Crystal, Symmetry, Method, B_0 [GPa]
Ta4Pt, No. 12, HSE06, 223
CaPb4S5, No. 87, PET-OMat-S (machine-learned potential), 53
TiNb2V, F-43m, MACE-MPA-0 (machine-learned potential), 126
Ca3Ag, P-6m2, PBEsol, 22
CaRh3SiGe, No. 187, PBEsol, 161
Ga7NP3Sb3, No. 160, PET-OMat-S (machine-learned potential), 57
BaMgGe, No. 216, PBEsol, 34
In2Ga2P3Bi, No. 35, PBEsol, 61